Computed values

- La₂NI₂ (R3̄m, No. 166): r2SCAN+rVV10 theoretical density 6.12 g/cm^3, energy relative to the most stable decomposition products 156 meV atom⁻¹, energy of cohesion 4.83 eV/atom, total DOS at the Fermi energy 0.41 per eV per atom
- CsNbBAsO6 (Pna21): r2SCAN theoretical density 4.33 g/cm^3, energy relative to the most stable decomposition products 2 meV atom⁻¹, energy of cohesion 5.69 eV/atom
- orthorhombic ZnSiN₂: r2SCAN theoretical density 4.91 g/cm^3, energy relative to the most stable decomposition products -206 meV atom⁻¹, energy of cohesion 4.90 eV/atom
- SrLa₂Ni₉In₆ intermetallic (P6/mmm, No. 191): r2SCAN theoretical density 8.06 g/cm^3, energy relative to the most stable decomposition products 70 meV atom⁻¹, energy of cohesion 3.94 eV/atom, total DOS at the Fermi energy 0.56 per eV per atom